Computed values

Sc<sub>4</sub>As<sub>3</sub>Te (10-10) surface (space group P6<sub>3</sub>/mmc), Sc<sub>2</sub>As<sub>2</sub>Te termination above Sc<sub>4</sub>As<sub>2</sub> / DFT-r2SCAN / surface energy σ: 1.56 J/m2